Computed values

Within DFT (r2SCAN), an O atom (bonded to 3 Ga; 3.19 Å from the defect) at an O vacancy holding two H (charge +2; as one H on metal and a hydroxyl; the missing O was bonded to 3 Ga; nearest metals Ga at 1.8 Å, Ga at 2.1 Å, Ga at 2.1 Å, Ga at 3.1 Å and Ga at 3.6 Å) in amorphous In-Ga oxide (In:Ga = 1:5) (remark: such values missed their lab check; a learned potential made the glass) is found to have a quadrupole coupling C_Q of ¹⁷O of 5.72 MHz and a field-gradient asymmetry η of 0.07. solid Hf(C5H9N2)4 (C5H9N2 has SMILES CC(=N)C=C(C)[NH-]) (molecular crystal, space group P21/c, 8 formula units per primitive cell, hypothetical packing copied from the Zr analogue) was studied in r2SCAN-D4//rev-vdW-DF2 (remark: the same calculation in rev-vdW-DF2 missed its lab check on differences between like compounds), where its static sublimation energy (no vibrations) equals 154.7 kJ/mol, its sublimation enthalpy at 298 K (estimated as the static energy minus 2RT) equals 149.7 kJ/mol and its D4 dispersion part of the static sublimation energy equals 101.6 kJ/mol. Within G0W0@ωB97X-D3(BJ)//ωB97X-D3(BJ), gaseous SiF3(OSiH3) (name: trifluoro(siloxy)silane) is found to have a binding energy of occupied level 1 (counted from the highest, with levels of like energy grouped) of 12.7 eV, a binding energy of occupied level 2 (counted from the highest, with levels of like energy grouped) of 14.9 eV, a binding energy of occupied level 3 (counted from the highest, with levels of like energy grouped) of 15.9 eV, a binding energy of occupied level 4 (counted from the highest, with levels of like energy grouped) of 16.4 eV, a binding energy of occupied level 5 (counted from the highest, with levels of like energy grouped) of 16.5 eV and a binding energy of occupied level 6 (counted from the highest, with levels of like energy grouped) of 17.1 eV. the gas-phase formation of Sn(NH2NH)(CH3)3 and CH4 from Sn(CH3)4 and N2H4 by protonolysis was studied in CCSD(T)//ωB97X-D3(BJ) (remark: the same calculation in ωB97M-V missed its lab check on activation energies; its basis overbinds saddles with such heavy atoms, so the barrier is probably too low), where its activation enthalpy at 298 K (from separated reactants, singlet path) equals 165.3 kJ/mol. A Zn atom (bonded to 4 O; 2.39 Å from the defect) at interstitial H (charge -1; as a hydroxyl; nearest metals Zn at 2.3 Å, Zn at 2.4 Å, Zn at 2.4 Å, Zn at 2.7 Å and Ga at 2.9 Å) in a-GaZnO (Ga:Zn = 1:2) was studied in DFT (r2SCAN) (remark: not checked against measurements; a learned potential made the glass; it may ionize in a larger cell; metals trap two of the electrons, and in HSE06 such forms are almost never as stable as charge +1; includes a lasting rearrangement of the glass; without the cell's charged background, about 0.2 eV higher per unit of positive charge; with the core hole its sign may differ), where its initial-state Zn 1s binding-energy shift (relative to its element's mean in the defect-free film) equals -0.01 eV and its initial-state Zn 1s binding-energy shift (relative to the same atom without the defect) equals 0.55 eV. Within r2SCAN+rVV10, the F adatom on free-standing monolayer SnSe (puckered) (remark: one charge is never the lowest in HSE06 (negative U); such values missed their lab check) is found to have a transition level above valence band (+1/0) of 0.33 eV, a transition level below conduction band (+1/0) of 1.05 eV, a transition level relative to the vacuum level (+1/0) of -4.32 eV, a transition level above valence band (0/-1) of 0.33 eV, a transition level below conduction band (0/-1) of 1.06 eV and a transition level relative to the vacuum level (0/-1) of -4.33 eV. Re adatom on freestanding 1T-PtSe2 (monolayer) with an isolated Pt vacancy (where it lands from above, in a periodic sheet of 47 atoms) was studied in r2SCAN+rVV10, where its highest filled level relative to the vacuum (on the atom's side) equals -4.87 eV and its lowest empty level relative to the vacuum (on the atom's side) equals -4.51 eV. Within DFT (r2SCAN), a Si dangling bond (backed by two Si and one Ge) with N in place of the Si near the interface of SiO2 on Si0.5Ge0.5(001) strained to Si (0.8 Å into the Si0.5Ge0.5 from interface 2) (remark: one site in one model; one charge is only metastable; the same calculation in HSE06 missed its lab check) is found to have a transition level above valence band of Si0.5Ge0.5 (0/-1) of 0.57 eV and a transition level above valence band of Si0.5Ge0.5 (-1/-2) of 0.67 eV. Within rev-vdW-DF2, an adlayer of CH3O on Ir(100) (1.19 nm² cell) (remark: a forced packing, past saturation) is found to have a work function (10.9 per nm²) of 3.42 eV and a mean Bader charge per adsorbate (10.9 per nm²) of -0.43 e. Au migration by the vacancy mechanism in IrAl in Pm-3m (on Ir's site, paired with a vacancy of Ir) was studied in DFT (r2SCAN), where its Bader charge of Au (in the lowest state) equals -1.62 e, its magnetic moment of Au (in the lowest state) equals 0 μB, its relaxation volume (in the lowest state) equals -0.5 Å³, its shortest Au-Al distance (in the lowest state) equals 2.59 Å and its shortest Au-Ir distance (in the lowest state) equals 2.95 Å. Within hybrid DFT (HSE06), the F-Ti pair (F_O–Ti_Mg) in rock-salt magnesium oxide (charge 0, spin 3/2, about Cs symmetry, nucleus: O with 6 Mg at 2.10 to 2.13 Å, 3.58 Å from the atom with the most spin, mean of 2 alike) is found to have an isotropic ¹⁷O hyperfine coupling a of -4.41 MHz, an axial ¹⁷O hyperfine coupling b (A∥ = a + 2b) of -0.47 MHz, a quadrupole coupling eQVzz/h of ¹⁷O of 0.39 MHz, a field-gradient asymmetry η of 0.35, a net spin on the atom (in its Voronoi cell) of 0.010 electrons and a net s spin on the atom (in its PAW sphere) of 0.001 electrons. The Mg-Si pair (Mg_B–Si_B) in h-boron nitride (at the measured lattice, charge +1, spin 1/2, about C1 symmetry, nucleus: Mg with 4 N at 1.92 to 2.19 Å, part of the defect, 2.0 Å from the atom with the most spin) was studied in PBEsol on HSE06 geometries, where its quadrupole coupling eQVzz/h of ²⁵Mg equals 9.66 MHz and its net spin on the atom (in its Voronoi cell) equals 0.006 electrons. The reaction C-H* + ZnEt2 → C-ZnEt* + C2H6 (ligand exchange on a hydrogen-ended surface) on 1 ML H on diamond(111) (one H per topmost C atom) (0.88 nm² cell) was studied in rev-vdW-DF2//r2SCAN+rVV10 (remark: not checked against measurements), where its activation barrier (from the adsorbed state) equals 2.70 eV, its transition-state energy (relative to the separated reactants) equals 2.28 eV, its reverse barrier (from the adsorbed products) equals 2.65 eV and its overall barrier (largest rise from any state to a later one, desorption included) equals 2.70 eV. The N-vacancy pair (N_P–V_Ga) in zinc-blende gallium phosphide in F-43m (charge -2, spin 1/2, about C1 symmetry, nucleus: P with 4 Ga at 2.36 to 2.41 Å, 3.96 Å from the atom with the most spin) was studied in hybrid DFT (HSE06) (remark: the isotropic part lacks core polarization), where its principal ³¹P hyperfine value (smallest in size) equals 22.9 MHz, its principal ³¹P hyperfine value (middle in size) equals 23.8 MHz and its principal ³¹P hyperfine value (largest in size) equals 70.6 MHz. An O atom (bonded to 1 In and 3 Zn; 2.91 Å from the defect) at an O vacancy holding one H (charge -1; as H on metal; the missing O was bonded to 1 In and 2 Zn; nearest metals Zn at 1.8 Å, Zn at 2.0 Å, In at 2.1 Å, In at 3.3 Å and Ga at 3.4 Å) in amorphous phase of In-Ga-Zn-O with 3:1:2 cation stoichiometry was studied in DFT (r2SCAN) (remark: not checked against measurements; a learned potential made the glass; it may ionize in a larger cell; metals trap two of the electrons, and in HSE06 such forms are almost never as stable as charge +1; without the cell's charged background, about 0.2 eV higher per unit of positive charge; with the core hole its sign may differ), where its initial-state O 1s binding-energy shift (relative to its element's mean in the defect-free film) equals -0.51 eV and its initial-state O 1s binding-energy shift (relative to the same atom without the defect) equals 0.02 eV. Within LAK ΔSCF on r2SCAN geometries, the O atom (of those within 4 Å) whose 1s level changes most at an O vacancy holding one H (charge +1) in amorphous In-Ga-Zn oxide (In:Ga:Zn = 1:2:1) (remark: not checked against measurements; a learned potential made the glass; without the cell's charged background, about 0.2 eV higher per unit of positive charge; some sites include a lasting rearrangement of the glass) is found to have a core-level O 1s binding-energy shift (relative to its element's mean in the defect-free film, mean over 24 sites) of 0.25 eV, a core-level O 1s binding-energy shift (relative to its element's mean in the defect-free film, lowest of 24 sites) of -0.93 eV, a core-level O 1s binding-energy shift (relative to its element's mean in the defect-free film, highest of 24 sites) of 1.12 eV, a core-level O 1s binding-energy shift (relative to its element's mean in the defect-free film, mean over the 5 sites where it's bonded to 2 Ga and 1 Zn) of 0.29 eV, a core-level O 1s binding-energy shift (relative to its element's mean in the defect-free film, mean over the 3 sites where it's bonded to 2 In and 1 Ga) of 0.11 eV and a core-level O 1s binding-energy shift (relative to its element's mean in the defect-free film, mean over the 3 sites where it's bonded to 1 In, 1 Ga and 1 Zn) of 0.27 eV. An ordered monolayer of the thiol C12H10S (R-SH → RS* + H*, R = biphenyl-4-yl, H* on a surface anion) on bare GaN(10-10) (4.06 molecules per nm², 2 per cell) was studied in rev-vdW-DF2 (remark: this kind of calculation missed its lab check), where its monolayer thickness (from the uncoated surface's top atom to the molecules', not counting H) equals 9.2 Å. Within hybrid DFT (HSE06), the W-vacancy pair (W_Hf–V_O) in monoclinic hafnia (charge -1, spin 3/2, on the O site with 3 Hf at a mean 2.08 Å, about C1 symmetry, nucleus: O with 1 W at 2.02 Å and 2 Hf at 2.02 to 2.09 Å, 2.02 Å from the atom with the most spin) is found to have an isotropic ¹⁷O hyperfine coupling a of 1.43 MHz, an axial ¹⁷O hyperfine coupling b (A∥ = a + 2b) of 1.96 MHz, a quadrupole coupling eQVzz/h of ¹⁷O of -1.89 MHz, a field-gradient asymmetry η of 0.42, a net spin on the atom (in its Voronoi cell) of 0.119 electrons and a net s spin on the atom (in its PAW sphere) of -0.001 electrons. The Al-F pair (Al_Sn–F_O) in rutile tin dioxide (charge +1, spin 1/2, about Cs symmetry, nucleus: O with 1 Al at 2.04 Å and 2 Sn at 2.24 Å, with the most spin) was studied in hybrid DFT (HSE06), where its principal ¹⁷O hyperfine value (smallest in size) equals 73.4 MHz, its principal ¹⁷O hyperfine value (middle in size) equals 75.1 MHz, its principal ¹⁷O hyperfine value (largest in size) equals -311 MHz and its core-polarization part of the isotropic ¹⁷O hyperfine coupling equals 111 MHz. Within r2SCAN on HSE06 geometries, Y on Al's site next to a vacancy of O in alpha-Al2O3 in R-3c (charge -1, spin 1/2, about C1 symmetry, nucleus: O with 4 Al at 1.84 to 2.05 Å, 2.99 Å from the atom with the most spin) (remark: in a test radical the isotropic part was over 25% off the all-electron value) is found to have an isotropic ¹⁷O hyperfine coupling a of -57.9 MHz and an axial ¹⁷O hyperfine coupling b (A∥ = a + 2b) of -5.08 MHz. The Zr-vacancy pair (Zr_Al–V_Al) in 2H-aluminum nitride (charge 0, spin 1, about Cs symmetry, nucleus: N with 3 Al at 1.87 to 1.89 Å, with the most spin, mean of 2 alike) was studied in hybrid DFT (HSE06), where its isotropic ¹⁴N hyperfine coupling a equals 14.3 MHz, its axial ¹⁴N hyperfine coupling b (A∥ = a + 2b) equals 19.0 MHz, its quadrupole coupling eQVzz/h of ¹⁴N equals 5.59 MHz, its field-gradient asymmetry η equals 0.02, its net spin on the atom (in its Voronoi cell) equals 0.844 electrons and its net s spin on the atom (in its PAW sphere) equals 0.021 electrons. An O atom (bonded to 2 Ga and 1 Zn; 3.96 Å from the defect) (the lower in coupling of 2 such) at interstitial H (charge -1; as a hydroxyl; nearest metals Ga at 2.5 Å, Zn at 2.5 Å, In at 3.0 Å, In at 3.0 Å and Ga at 3.0 Å) in amorphous In-Ga-Zn oxide (In:Ga:Zn = 1:3:6) was studied in HSE06 on r2SCAN geometries (remark: such values missed their lab check; a learned potential made the glass; it may ionize in a larger cell; metals trap two of the electrons, and in HSE06 such forms are almost never as stable as charge +1), where its quadrupole coupling C_Q of ¹⁷O equals 5.58 MHz. Cl interstitial migration in vanadium nitride (VN) in P-6m2 (at rest Cl takes a site of N and pushes that atom out) was studied in RPBE on rescaled r2SCAN geometries (remark: not checked against measurements; the lowest interstitial has a host atom off its site, which may take a high barrier to reach; in the undisturbed crystal it would dissolve less, bind to vacancies much more strongly and perhaps move faster; the small cell strains the interstitial, raising its energy; the small cell strains the saddle, raising its energy; a lower path may have been missed), where its migration barrier for diffusion along [001] (without zero-point energy) equals 4.61 eV and its migration barrier for diffusion along [001] (with zero-point energy from r2SCAN) equals 4.60 eV. Within DFT (r2SCAN), an O atom (bonded to 2 In, 1 Ga and 1 Zn; 3.50 Å from the defect) at an O vacancy (charge +2; the missing O was bonded to 1 In, 1 Ga and 1 Zn; nearest metals Ga at 2.2 Å, In at 2.5 Å, Zn at 2.6 Å, In at 3.1 Å and Ga at 3.5 Å) in amorphous phase of In-Ga-Zn-O with 3:2:1 cation stoichiometry (remark: not checked against measurements; a learned potential made the glass; without the cell's charged background, about 0.2 eV higher per unit of positive charge; with the core hole its sign may differ) is found to have an initial-state O 1s binding-energy shift (relative to its element's mean in the defect-free film) of 0.53 eV and an initial-state O 1s binding-energy shift (relative to the same atom without the defect) of 0.00 eV. Within r2SCAN+rVV10//rev-vdW-DF2, TiCl4 adsorbed on an aluminum-terminated Al3Ti(110) slab precovered with 10.0 chlorine atoms per nm² (1.4 nm² cell) (remark: the same calculation in rev-vdW-DF2 missed its lab check on clean surfaces; the surface itself rearranges; an adsorbed state may be short-lived; the layer has a lower arrangement that the search missed; may include a further rebuilding of the surface; it binds differently on the clean surface) is found to have a change in adsorption energy from the clean surface (positive if weaker) of 2.06 eV. an isolated Cr adatom on Pt(111) was studied in DFT (PBEsol) (remark: the same calculation in r2SCAN+rVV10 missed its lab check on metal adatoms), where its adsorption energy from the free atom (negative if bound) equals -3.829 eV. Within DFT (r2SCAN), Ar interstitial migration in tungsten carbide (WC) in P-6m2 (at rest Ar takes a site of C and pushes that atom out) (remark: not checked against measurements; the small cell strains the interstitial, raising its energy; the small cell strains the saddle, raising its energy) is found to have a migration barrier for diffusion in three dimensions (without zero-point energy) of 2.97 eV and a migration barrier for diffusion in three dimensions (with zero-point energy) of 2.97 eV. Within hybrid DFT (HSE06), interstitial H near the interfaces of the Hf0.5Zr0.5O2/SiO2 stack on Si(001) (1.7 Å into the amorphous SiO2 from interface 2, the first interface of SiO2 with Hf0.5Zr0.5O2, bonded to 1 O at charge +1, bonded to 2 Hf at charge -1, Fermi level at the VBM of Si, against H2 molecules) (remark: one site in one model; not checked against measurements) is found to have a formation energy (charge +1) of -0.27 eV and a formation energy (charge 0) of 2.53 eV. the aqueous-phase oxidation of the silicon–germanium bond in SiH2(OH)-GeH3 (a model cluster for SiGe) using H2O2 as the oxidant along with HF (3 further explicit waters, etchant at 1 mol/L, its parts already together, multistep oxidation) was studied in PBE0-D3(BJ)/SMD//B3LYP-D4 (remark: this method missed its lab check; the change with temperature is unreliable; ωB97M-V's barriers for Ge and SiGe are far above those from measured etch rates), where its log10 of the Eyring rate per bond in s⁻¹ (80 °C, 1 mol/L of preassociated etchant) equals -0.1. Within HSE06 ΔSCF on r2SCAN+rVV10 geometries, an N atom (bonded to 2 H and N) of intact adsorbed N2H4 on clean (100) surface of germanium with p(2×2) ordering of buckled dimers (coverage 0.78 per nm²) (remark: less sure, as electrons probably drifted into a level that the hole pulls down) is found to have a core-level N 1s binding energy (from the vacuum level of the adsorbate-free surface, calibrated to one measured line) of 405.42 eV. Within r2SCAN+rVV10, a 5-atom Ni cluster on Si(111), with one CH3 on each top Si atom (lowest form found, unreacted with the surface) (remark: this method missed its lab check; an atom lies within the surface; the lowest form lies wholly beneath the top layer; a larger cell may hold a lower, longer shape) is found to have a binding energy per atom against isolated adatoms (positive if bound) of 0.26 eV, an energy to detach one atom as an isolated adatom of 0.21 eV, an energy per atom relative to the bulk metal of 0.54 eV and an energy to split into adsorbed clusters of 3 and 2 atoms of 0.84 eV. Within HSE06 on r2SCAN+rVV10 geometries, rock-salt GaN co-doped with 12.5 at.% Be and 12.5 at.% Sn (cation basis) (stress-free, one quasi-random Ga36Be6Sn6N48 cell) (remark: not checked against measurements) is found to have a highest filled level relative to the wurtzite phase's (aligned at the anions) of -0.23 eV and a lowest empty level relative to the wurtzite phase's (aligned at the anions) of -0.25 eV.